K2HfO3 [Pmc2_1, orthorhombic], (110) slab
functional: DFT-r2SCAN
surface energy σ: 0.48 J/m²

BaAl4Se7 [Pc], (010) surface
functional: DFT-r2SCAN
surface energy σ: 0.49 J/m²

BaIn2Se2 [R-3m, rhombohedral], (01-15) slab
functional: r2SCAN+rVV10
surface energy σ: 0.34 J/m²

ordered Ge0.75Si0.25S2 [P-4, tetragonal], (100) slab
functional: r2SCAN+rVV10
remark: may be polar
surface energy σ: 0.66 J/m²

Ni2O3 (nickelic oxide) [R-3c, rhombohedral], (01-12) slab
functional: DFT-r2SCAN
surface energy σ: 1.13 J/m²

AgVO3 [R3c], (11-20) surface
functional: r2SCAN+rVV10
surface energy σ: 0.90 J/m²

YZr2B6 [P6/mmm, hexagonal], (0001) slab
functional: DFT-r2SCAN
surface energy σ: 2.88 J/m²

GeTe4 [I-42d, tetragonal], (110) slab
functional: r2SCAN+rVV10
remark: perhaps lowered by a distortion
surface energy σ: 0.39 J/m²

LuS2 [P2_1/c, monoclinic], (100) slab, alternate slab termination
functional: r2SCAN+rVV10
surface energy σ: 0.81 J/m²

LaOs3IrSb12 [R-3], (11-20) surface
functional: DFT-r2SCAN
remark: may be polar
surface energy σ: 1.20 J/m²

Tb2InGe2 [P4/mbm], (100) surface
functional: DFT-r2SCAN
surface energy σ: 0.86 J/m²

CdAl3Sb4 [I-42m, tetragonal], (101) slab
functional: DFT-r2SCAN
surface energy σ: 0.50 J/m²

NaSc2PS2 [R-3m], (0001) surface
functional: r2SCAN+rVV10
surface energy σ: 0.83 J/m²

Zr6Re2Os [Cmcm], (001) surface
functional: DFT-r2SCAN
surface energy σ: 1.97 J/m²

LaPd4Ag [Cmmm, orthorhombic], (131) slab
functional: DFT-r2SCAN
surface energy σ: 1.26 J/m²

GeF2 (germanium(II) fluoride) [P2_12_12_1, orthorhombic], (001) slab
functional: r2SCAN+D4
surface energy σ: 0.25 J/m²

HgGaAlGeAs4 [P222, orthorhombic], (110) slab
functional: DFT-r2SCAN
surface energy σ: 0.56 J/m²

Sc2TiB4O [R-3m, rhombohedral], (01-18) slab
functional: DFT-r2SCAN
surface energy σ: 2.29 J/m²

TaMoNiBe3 [R3m, rhombohedral], (10-11) slab, NM calculation
functional: DFT-r2SCAN
surface energy σ: 2.89 J/m²

NaIO3 [Pnma], (110) surface, another cut
functional: DFT-r2SCAN
remark: may be polar
surface energy σ: 0.79 J/m²

In2TiO5 (indium titanate) [Pnma, orthorhombic], (203) slab
functional: DFT-r2SCAN
surface energy σ: 1.18 J/m²

La4Cu2O9 [Pbcn, orthorhombic], (110) slab
functional: r2SCAN+U
surface energy σ: 1.10 J/m²

RbPbNb3MoO12 [R3m, rhombohedral], (11-26) slab
functional: DFT-r2SCAN
remark: perhaps lowered by a distortion
surface energy σ: 0.52 J/m²

Be3AlAsTe3 [Pmn2_1, orthorhombic], (120) slab
functional: DFT-r2SCAN
surface energy σ: 0.29 J/m²

TlGa2I3 [P2_1/m, monoclinic], (010) slab
functional: r2SCAN+rVV10
surface energy σ: 0.25 J/m²

MgSiO3 (magnesium metasilicate) [Pbcn, orthorhombic], (010) slab
functional: DFT-r2SCAN
surface energy σ: 1.26 J/m²

Li3Zn2Sn4 [P63/mmc], (10-10) surface
functional: DFT-r2SCAN
surface energy σ: 0.78 J/m²

beta-V2N [P-31m], (11-21) surface
functional: DFT-r2SCAN
surface energy σ: 2.44 J/m²

InAlO3 [R3c, rhombohedral], (01-12) slab
functional: DFT-r2SCAN
remark: may be polar
surface energy σ: 1.68 J/m²

SrPd2Al2 [P4/nmm, tetragonal], (101) slab
functional: DFT-r2SCAN
surface energy σ: 1.12 J/m²

CsRbHf6O13 [Cm], (100) surface
functional: DFT-r2SCAN
surface energy σ: 0.84 J/m²

Ag2PtO3 [Cm, monoclinic], (100) slab
functional: DFT-r2SCAN
remark: may be polar
surface energy σ: 0.89 J/m²